spinel zinc cobaltite; first-order quasi-harmonic phonons in HSE06 (with r²SCAN's k-mesh correction); vibrationally corrected HSE06 volume V at room temperature 9.41 Å³ per atom; proportion of the positive thermal expansion contribution cancelled by negative-Grüneisen phonons at room temperature in HSE06 0.00 %
NaLiC12 [Pmmm]; r2SCAN meta-GGA; average volume per atom 9.6 Å³ per atom
orthorhombic LiSiB$_{6}$ [Cmce, no. 64], start: r²SCAN; GW (G0W0 from r²SCAN); calculated E$_{g}$ 2.55 eV
Y4TaN5 [C2/m], (201) surface; r2SCAN meta-GGA; surface energy per unit area 1.47 J m⁻²